First-principles data

* C40 NbSi2 (P6222), (0001) surface, 6.6 Å film: r2SCAN meta-GGA work function Φ 4.1 eV [lab value: NbSi2 (P6222): work function = 4.19 eV (298 K)]
* Ta4IrPdNi2Si8 (Cm): r2SCAN meta-GGA crystal density 9.772 g/cm3, mean nearest-neighbor separation 2.438 Å, a-axis length 11.88 Å, lattice parameter b 5.879 Å, lattice parameter c 8.897 Å, interaxial angle β in the conventional cell 131.8 degrees
* ordered Sn0.3Ge0.3Si0.4 (Cm): B3PW91 computed maximum gap around the Fermi energy 0.970 eV, computed E_gap (HOMO-LUMO) 0.970 eV
* Y2PtN2 (I4/mmm), neutral interstitial Pt (Pt(i)), 25-atom cell, from the pure elements: PET-MAD-S 1.6 (machine-learned potential) E_form 3.9 eV
* D024 TiPt3, Lu substitutional on Ti (Lu(Ti)) (site 2 of 2), 1 in 8: PBEsol+DMFT largest lasting magnetic moment of any d shell in the paramagnetic regime 0.048 μ_B, maximum instantaneous local moment of a d shell 1.558 μ_B
* YSc2Al (P4mm), In substitutional on Al (In(Al)), 1 in 8: r2SCAN meta-GGA energy of substitution -0.2 eV
* Au2Pd3Sn2 (C2/m), Cd substitutional on Au (Cd(Au)), 1 in 8: PET-OMat-S (machine-learned potential) energy of substitution -0.1 eV
* Ru2IrCo (P-6m2), (11-20) slab, 4.0 Å film: HSEsol density of electronic states g(E) within roughly 0.2 eV on either side of the Fermi level 0.426 states/eV per atom, spin polarization ratio near the Fermi energy 7.68 %, largest local spin magnetic moment μ_spin 2.240 μ_B
* Cd3SnS4 (P4/mmm), Se substituting for S (next to 5 Cd and 1 Sn), 1 in 16: r2SCAN meta-GGA density of electronic states g(E) within roughly 0.4 eV on either side of the Fermi level 0.100 states/eV per atom
* BaAuAl2Ge (I4mm), As substitutional on Ge (As(Ge)), 1 in 5: r2SCAN meta-GGA a-axis length 4.469 Å, lattice parameter c 11.27 Å, average bond length at the dopant site (5 nearest neighbors) 2.810 Å, ΔV/V (per-atom volumes) 0.269 %
* LaYRuPd (F-43m): GGA-PBEsol elastic modulus C44 21.60 GPa, ν (Hill average) 0.394, longitudinal acoustic velocity (polycrystalline average) 3.934 km/s, transverse sound velocity vt of the polycrystalline aggregate 1.644 km/s, θD from elastic constants 200.2 K
* Zr2MoGe2 (P4/mbm), (100) slab, 6.8 Å film: HISS+SOC (remark: doubtful: it includes the strain energy of another functional's geometry) specific surface energy 2.7 J/m2
* CdZn7O8 (Pmm2), neutral Zn vacancy (site 4 of 4), 32-atom cell: optB86b-vdW (remark: doubtful: the moment doesn't fit the electron count, so bands are partly filled on this k-mesh) net μ_spin per cell 1.548 μ_B, largest local spin magnetic moment μ_spin 0.269 μ_B
* Co3Ni5 (Cmmm), Al substitutional on Ni (Al(Ni)) (site 3 of 3), 1 in 20: GGA-PBEsol a-axis length 6.900 Å, lattice parameter b 7.026 Å, lattice parameter c 3.454 Å, average bond length at the dopant site (12 nearest neighbors) 2.483 Å, ΔV/V (per-atom volumes) 0.622 %
* Zr2VCu3 (R-3m): GGA-PBEsol density of electronic states g(E) within roughly 0.4 eV on either side of the Fermi level 1.086 states/eV per atom, spin polarization ratio near the Fermi energy 1.03 %, arithmetic mean of the Voigt and Reuss shear moduli 54.08 GPa, VRH-averaged elastic modulus E 143.5 GPa, elastic modulus C11 200.6 GPa, elastic modulus C12 115.3 GPa
* InGaAl4Sb6 (P1), neutral antisite Sb on the Al sublattice (Sb(Al)) (site 2 of 4), 24-atom cell, from the pure elements: vdW-DF-cx (remark: doubtful: it includes the strain energy of another functional's geometry) E_form 1.6 eV
* Mg2La3Au3Sn (Amm2), (010) slab, 6.5 Å film: BEEF-vdW computed E_gap 0.0 eV
* ZnHfN2 (P3m1), (11-20) slab, 9.7 Å film: r²SCAN+rVV10 IP 4.6 eV
* Hf2ZrIn3 (Cmmm), (010) slab, 19.7 Å film: r²SCAN+SOC work function Φ 4.0 eV
* ScFeC2 (P4/nmm), (100) surface, 5.0 Å film: r²SCAN+rVV10 net spin moment 0.6 μB per atom
* HfMoO4 (I41/amd), Sb substitutional on Mo (Sb(Mo)), 1 in 4: HSE06 hybrid DFT (remark: doubtful) computed maximum gap around the Fermi energy 0.822 eV
* cubic RbNiF3: r2SCAN meta-GGA a-axis length 4.061 Å [lab value: a = 4.077 Å (cubic perovskite, metastable high-pressure phase)]
* Ti6Rh7Al16 (Fm-3m), neutral missing Ti atom (V(Ti)), 29-atom cell: r2SCAN meta-GGA density of electronic states g(E) within roughly 0.4 eV on either side of the Fermi level 0.568 states/eV per atom
* TaNb2P3 (Cm), neutral P interstitial, 48-atom cell, from the pure elements: GGA-PBEsol (remark: doubtful: it relaxed to a cell whose proportions differ from the given one's by over 8%) E_form 2.9 eV
* BiSb2GaSe6, Zn substitutional on Ga (Zn(Ga)) in a sheet, 1 in 4: GGA-PBEsol (remark: doubtful) work function Φ 5.4 eV
* rock-salt SnSe, W substitutional on Sn (W(Sn)), 1 in 16: PBEsol+SOC (remark: doubtful: the moment doesn't fit the electron count, so bands are partly filled on this k-mesh) net μ_spin per cell 2.494 μ_B, largest local spin magnetic moment μ_spin 1.662 μ_B, largest single-atom μ_orb (magnitude) 0.220 μ_B
* Y3NiCu2Al3 (P-62m), (10-10) slab, 18.0 Å film: rMS-RPBEl work function Φ 2.8 eV
* Cs2Hg3Ge2S8 (P-1), (001) surface, 8.5 Å film: r2SCAN meta-GGA specific surface energy 0.3 J/m2
* Ti3Zn2O (P4132), (001) slab, 5.1 Å film: PET-MAD-S 1.6 (machine-learned potential) specific surface energy 2.2 J/m2
* Pt4In, (100)-oriented film, about 9 Å thick ({310} on the underlying cubic axes), with Ni for the outermost Pt: PBEsol+SOC density of electronic states g(E) within roughly 0.2 eV on either side of the Fermi level 1.047 states/eV per atom, largest local spin magnetic moment μ_spin 0.391 μ_B, largest single-atom μ_orb (magnitude) 0.027 μ_B
* La3Y2ScTe6 (C2/m), neutral Sc-on-La antisite (site 1 of 2), 36-atom cell: r2SCAN meta-GGA density of electronic states g(E) within roughly 0.4 eV on either side of the Fermi level 0.719 states/eV per atom
* TaMn3Ni12 (P4/mmm): OFR2 (remark: doubtful: it includes the strain energy of another functional's geometry) enthalpy of formation -0.2 eV atom⁻¹